Simulation summary

orthorhombic TaWMo2As4 (Amm2) by r2SCAN => energy of formation -0.27 eV per atom
cubic ScAu5 (F-43m) by r2SCAN => energy of formation -0.30 eV per atom